With hybrid DFT (HSE06), we obtain for Ba2LaTaO6 [C2/m] a theoretical bandgap energy of 5.11 eV.
Calculations on the (010) In3SbTe3 surface [Cm] with r2SCAN+rVV10 yield a surface formation energy of 0.44 J/m².
Calculations on Ca2La2In2N [I4/mmm] with hybrid DFT (HSE06) yield a mean atomic volume of 30.1 Å3/atom.
Calculations on In2AlP3 [I-4m2] with Boltzmann equation in r2SCAN yield an off-diagonal fraction κOD/κL at 300 K (BTE, r2SCAN) of 0.24 %, a ratio of maximum to minimum directional lattice thermal conductivity at 300 K from the Boltzmann transport equation with the r2SCAN functional of 1.45, a lowest principal lattice thermal conductivity at 300 K from the phonon Boltzmann equation with r2SCAN force constants of 26.49 W/mK, an average relative linewidth ⟨Γ/ω⟩ at 300 K from the r2SCAN phonon Boltzmann equation of 0.48 % and an average κL (r2SCAN, 300 K) of 34.37 W/mK.
Calculations on CaAs2 [I4_122] with DFT (r2SCAN) yield an enthalpy of formation of -0.68 eV atom⁻¹.
In the lab, FeTiO3 (ilmenite, R-3) shows a refractive index of 2.7 (at 589 nm, in the basal plane). Calculations on FeTiO3 [P-1] with r2SCAN+U with independent particles and r2SCAN+U's gap, at long wavelengths yield a long-wavelength birefringence in the independent-particle approximation of 0.152 and a static refractive index in the independent-particle approximation of 2.39.
With DFT (r2SCAN), we obtain for Y5Ag2Bi [I4/mcm] a mass per unit volume of 6.57 g cm⁻³, an energy relative to competing phases of 10 meV per atom, a cohesive energy Ec of 4.02 eV atom⁻¹ and an electronic DOS g(EF) of 0.90 per eV per atom.
With DFT (r2SCAN), we obtain for Ga3O3N [R-3m] a mean atomic volume of 10.2 Å3/atom.
Calculations on the (114) VNi5Cu2 surface [I4/mmm] (no spin) with DFT (r2SCAN) yield a work function Φ of 5.04 eV.
With r2SCANh, we obtain for CaZrN2 [R-3m] a theoretical bandgap energy of 1.41 eV.
With r2SCAN+U, we obtain for Mg2VO3 [P-3m1] a theoretical Kane energy EP of the lowest direct interband transition of 0.00 eV, a theoretical energy of the absorption threshold above the fundamental gap of 0.93 eV, a birefringence value (Δn) at λ = 589 nm of 0.141 and a refractive index n (λ = 589 nm) of 2.02.
Calculations on RbNbO3 [P4mm] with a model fitted to full electron-phonon transport (PBEsol, on bands fitted to HSE06's) yield a peak directionally averaged thermoelectric power factor for electrons, predicted by a model fit to full matrix elements of 4.1 μW/(cm K²).
With HSEsol, we obtain for NaSrSnNbO6 [F-43m] an enthalpy of formation of -2.50 eV atom⁻¹.
Calculations on the (10-12) PrNiZn surface [P-62m] (no spin) with DFT (r2SCAN) yield a surface formation energy of 1.08 J/m².
Calculations on LiNb3O8 [P2_1/c] (temperature: 300) with hybrid DFT (HSE06) yield a largest principal value of the lattice thermal conductivity tensor at 300 K (HSE06, phonon BTE) of 3.07 W/mK, a Tr(κL)/3 of the isotope-pure crystal at 300 K from the phonon Boltzmann equation with HSE06 of 2.44 W/mK, a τ_4ph⁻¹/τ_tot⁻¹ for heat-carrying phonons at T = 300 K (HSE06, Boltzmann equation) of 8.9 %, a phonon mean-free-path at a normalised accumulated thermal conductivity of 0.5 at 300 K (Peierls–Boltzmann equation, HSE06) of 19.4 nm, a κph(300 K) along a from HSE06 Boltzmann transport calculations of 2.20 W/mK and a BTE-calculated LTC along the b axis at 300 K using HSE06 of 3.07 W/mK.
Measurements on Ag2ZnSnS4 (I-4) find a density of 4.822 g/cm³ (pirquitasite, X-ray density, natural mineral). Calculations on pirquitasite (Ag2ZnSnS4) [I-4] with DFT (r2SCAN) yield a mass per unit volume of 4.77 g cm⁻³, an energy relative to competing phases of -12 meV per atom and a cohesive energy Ec of 3.28 eV atom⁻¹.
With DFT (r2SCAN), we obtain for NaBiO2 [C2/c] a theoretical bandgap energy of 1.53 eV.
Calculations on LiRuO2 [C2/m] (gap: own, wavelength: 248, period: 100, width: 30, height: 150) with r2SCAN, with independent particles yield a n_film(248 nm) of 2.62 and a thin-film extinction coefficient (k) at λ = 248 nm of 0.32.
With r2SCAN+rVV10, we obtain for ReO3-type AlF3 a modulus of rigidity (G) of 85 GPa and a Young's modulus of 212 GPa.
With r2SCANh, we obtain for ordered Cd0.25Zn0.75S [Pmn2_1] a magnetic moment of 0.00 Bohr magnetons per atom.
Calculations on Ca3SnTe4 [R-3m] (temperature: 300) with Boltzmann equation in r2SCAN yield a direction-averaged lattice contribution to the thermal conductivity at 300 K from Boltzmann transport theory at the r2SCAN level of 2.08 W/mK, a lattice thermal conductivity along the least conductive direction at 300 K (r2SCAN) of 1.97 W/mK, a ratio of maximum to minimum directional lattice thermal conductivity at 300 K from the Boltzmann transport equation with the r2SCAN functional of 1.08, an average relative linewidth ⟨Γ/ω⟩ at 300 K from the r2SCAN phonon Boltzmann equation of 2.67 % and an off-diagonal fraction κOD/κL at 300 K (BTE, r2SCAN) of 11.00 %.
Calculations on Zr3WN6 [Ia-3] with r2SCAN+rVV10 yield an enthalpy of formation of -1.45 eV atom⁻¹.
With DFT (r2SCAN), we obtain for OsSb4 [C2/m] a mass per unit volume of 8.42 g cm⁻³, an energy relative to competing phases of 64 meV per atom and a cohesive energy Ec of 3.63 eV atom⁻¹.
With DFT-PBEsol, we obtain for Ti8C4N3 [C2/m] a bulk modulus K of 254 GPa.
With DFT (r2SCAN), we obtain for PrP5 [P21/m] a modulus of rigidity (G) of 37 GPa and a Young's modulus of 92 GPa.
Calculations on Fe5Pd7 [C2/m] with DFT (r2SCAN) yield a mass per unit volume of 10.12 g cm⁻³, an energy relative to competing phases of 32 meV per atom, a cohesive energy Ec of 4.44 eV atom⁻¹ and an electronic DOS g(EF) of 0.64 per eV per atom.
With DFT (r2SCAN), we obtain for InZr2S4 [P2/m] a polarization contrast in reflectance at 633 nm of 5 points, a ⟨ε2^inter⟩ (λ = 800–2500 nm) of 1.7, an average 700–1350 nm optical absorption per particle volume for a small spherical nanoparticle in water of 8.7 μm² per μm³ and an average 400–700 nm optical absorption per particle volume for a small spherical nanoparticle in water of 9.7 μm² per μm³.
With r2SCAN+rVV10, we obtain for Ac3SnSe2 [C2/c] a modulus of rigidity (G) of 32 GPa and a Young's modulus of 80 GPa.
With r2SCAN+rVV10, we obtain for In2Nb3Se4S2 [P-6m2] a mass per unit volume of 6.16 g cm⁻³, an energy relative to competing phases of 55 meV per atom, a cohesive energy Ec of 4.79 eV atom⁻¹ and an electronic DOS g(EF) of 0.31 per eV per atom.
Calculations on CrPSe3 [C2/m] with r2SCAN+rVV10 yield an enthalpy of formation of -0.45 eV atom⁻¹.
With DFT (r2SCAN), we obtain for LaMgAg [P-62m] (spin-orbit: if heavy) a logarithmic average phonon frequency ω_log of 8.6 meV, an intrinsic London penetration depth from r²SCAN, with any correction for spin-orbit coupling of 81 nm, a r2SCAN superconducting coherence length in the clean limit, including any spin-orbit correction of 116 nm, a superconducting gap variation across the Fermi surface (r2SCAN, SOC-corrected where applicable) of 22 % and a λep⟨(ħω)²⟩ in r²SCAN, including any correction for spin–orbit coupling of 87 meV².
Calculations on ScAlCO [R-3m] with DFT (r2SCAN) yield a lattice thermal conductivity along the a axis at 300 K from the Boltzmann transport equation with r2SCAN of 17.59 W/mK, a lattice thermal conductivity along the b axis at 300 K (BTE, r2SCAN) of 17.59 W/mK, a lattice contribution to the c-axis thermal conductivity at 300 K from Boltzmann transport theory at the r2SCAN level of 17.19 W/mK, a MFP below which phonons contribute 50% of κ_lat at 300 K (r²SCAN, BTE) of 66.5 nm, a direction-averaged phonon thermal conductivity of the isotopically pure crystal at 300 K from the Boltzmann transport equation with r2SCAN of 17.46 W/mK and a fractional four-phonon contribution to the inverse lifetime of heat-carrying phonons at 300 K from Boltzmann transport theory at the r2SCAN level of 4.0 %.